Computed values

formula & space group & theory & volume [Å³/atom] \\
\hline
rhombohedral Ni$_{3}$CoScAs$_{4}$ & No. 160 & r2SCAN+rVV10 & 15.0 \\